1. amorphous InGaZnO4 of low density (5.24 g/cm³), Ga atom (bonded to 4 O; 3.63 Å from the defect) at interstitial H (charge -1; as H on metal; nearest metals Ga at 1.6 Å, Zn at 3.1 Å, Zn at 3.2 Å, Ga at 3.2 Å and Zn at 3.3 Å): r2SCAN (remark: such values missed their lab check; a learned potential made the glass; usually not the lowest form at this charge) quadrupole coupling C_Q of ⁷¹Ga 17.9 MHz, field-gradient asymmetry η 0.50